First-principles data

HgZn3Se4 in P-43m
functional: r2SCAN meta-GGA
remark: without LO-TO splitting
highest phonon wavenumber at q = 0 (without LO–TO splitting): 206 cm⁻¹

SrCaNI in No. 164, -1.5% biaxial strain parallel to (0001)
functional: r2SCAN meta-GGA
remark: without LO-TO splitting
highest phonon wavenumber at q = 0 (without LO–TO splitting): 459 cm⁻¹

Pd₃Zn in No. 166
functional: AM05
electronic density of states near the Fermi level (within about 0.4 eV): 0.870 states/eV per atom

omega-phase titanium, under uniaxial strain of +1.5% in the [0001] direction, other dimensions fixed
functional: DFT-LDA
calculated bandgap: 0.00 eV
experiment: unstrained Ti (hexagonal): band gap = 0 eV (a metal, no gap)

Ni₅AuSn₆ in No. 148, under 4 GPa
functional: r2SCAN meta-GGA
electronic density of states near the Fermi level (within about 0.4 eV): 0.436 states/eV per atom

2H-YCuO₂
functional: GLLB-SC
calculated bandgap: 4.87 eV
experiment: YCuO2 (phase not stated): optical gap = 3.5 eV

V₉Ti₂Re in No. 65, +3% biaxial strain parallel to (010)
functional: DFT-LDA
electronic density of states near the Fermi level (within about 0.4 eV): 1.551 states/eV per atom

PtPbS in No. 29
functional: PET-MAD-S 1.6 (machine-learned potential)
Hill shear modulus: 48.70 GPa
E_Hill: 126.1 GPa
Poisson's ratio ν_H in the Hill approximation: 0.295
longitudinal wave velocity of the polycrystalline aggregate: 3.796 km s⁻¹
v_t (polycrystal): 2.047 km s⁻¹
θ_D from the mean sound velocity: 247.8 K